uncoated rutile-phase SnO₂(110), ordered monolayer of the carboxylic acid C13H26O2 (R-COOH → RCOO* + H*, R = dodecyl, H* on a surface anion), 4.66 molecules per nm², 2 per cell by BEEF-vdW on rev-vdW-DF2 geometries (remark: this kind of calculation missed its lab check; sensitive to the slab's thickness; such changes were mostly too negative; not every molecule is bonded to the surface; protons moved, so the layer isn't quite the equation's product) → work function shift ΔΦ on coating (vacuum-level step, excluding band bending) -2.06 eV
hydroxylated α-Al₂O₃(11̄02) (terminal OH: 4.1 per nm², bridging OH: 4.1 per nm²), ordered monolayer of the aminosilane C22H49NSi (O-H* + R-SiMe2(NMe2) → O-SiMe2R* + HNMe2, R = octadecyl), 2.05 molecules per nm², 1 per cell by optB88-vdW on rev-vdW-DF2 geometries (remark: this kind of calculation missed its lab check; such changes were mostly too negative) → work function shift ΔΦ on coating (vacuum-level step, excluding band bending) 0.09 eV
bare tetragonal SrTiO3(001), SrO-ended, ordered monolayer of the sulfonic acid C18H38O3S (R-SO3H → RSO3* + H*, R = octadecyl, H* on a surface anion), 2.2 molecules per nm², 2 per cell by optB88-vdW on rev-vdW-DF2 geometries (remark: this kind of calculation missed its lab check; such changes were mostly too negative) → work function shift ΔΦ on coating (vacuum-level step, excluding band bending) 1.64 eV
clean Ni(111) single-crystal surface, ordered monolayer of C6H6O (R-OH → RO* + ½ H2, R = phenyl), 3.85 molecules per nm², 2 per cell by BEEF-vdW on rev-vdW-DF2 geometries (remark: this kind of calculation missed its lab check; such changes were mostly too negative; a ring has leant over, and binds through its carbons) → WF shift vs. uncoated substrate -1.24 eV
clean Al(111) single-crystal surface, ordered monolayer of the phosphonic acid C6H7O3P (R-PO(OH)2 → RPO3* + H2, R = phenyl), 4.15 molecules per nm², 2 per cell by rev-vdW-DF2 (remark: this kind of calculation missed its lab check; such changes were mostly too negative; a thicker slab binds a little more weakly) → WF shift vs. uncoated substrate -1.26 eV